Compound & Symmetry & Case & Method & Lowest zone-center optical phonon frequency (negative if imaginary) [1/cm] \\
\hline
MgHg3ZnTe5 & R3m, rhombohedral & -2.4% uniaxial strain along [11-20] & r2SCAN & 16.10 \\
HfTiZnCu & P4mm & - & PET-OMat-S (machine-learned potential) & 124.9 \\
LaTiBiO6 & P312 & on the lattice of LaZrBiO6 & HSE06 & 49.90 \\
CrSiTe3 & R-3, rhombohedral & +1.6% uniaxial strain along [1-100] & PET-OMat-S+D3(BJ) (machine-learned potential) & 80.97 \\
Cu2CrS4 & I-42m & - & rVV10 & 90.22 \\
Mg4ZnGa & I422, tetragonal & - & HSE06 & 108.2 \\
K2EuCdBiSb & I212121, orthorhombic & - & SevenNet-l3i5 (machine-learned potential) & 35.09 \\
delafossite CuInO2 & - & +3.6% shear strain between [0001] and [1-100] & WC & 115.7 \\